Calculated properties

Crystal, Space group, Case, Functional, Calculated bandgap [eV], measured
triclinic Cu₂InAlSe₃S, P1, -, GW (G₀W₀@r²SCAN), 1.6, -
trigonal Rb₃Cu₂VCl₉, P3̄m1, -, HSE06, 0.4, -
tetragonal Ag₃SbSe₄, I4̄2m, -, GW (G₀W₀@HSE06), 0.8, -
AgMg2InSe4, Cm, -, GW (G₀W₀@r²SCAN), 1.6, -
Cu2CdGeTe3Se, Cm, -, GW (G₀W₀@HSE06), 0.9, -
chalcopyrite CuGaTe2, I-42d, on the r2SCAN+rVV10 structure, G₀W₀@r²SCAN, 1.4, "band gap = 1.2 eV (chalcopyrite, 300 K)"
Na4Al3Si3O12, P-43n, -, r2SCAN, 0.7, -
CsAu3Se2, P-3m1, -, GW (G₀W₀@r²SCAN), 3.0, -